First-principles data

Within rev-vdW-DF2, SiH3 adsorbed on Si-terminated tetragonal MoSi2(112) precovered with 1.8 C6H6 per nm² (simulation cell of 1.65 nm² in the surface plane) (remark: an adsorbed state may be short-lived) is found to have a d_min(Si_ads-Si_surf) of 2.36 Å and a Si–H bond length in the adsorbate of 1.50 Å.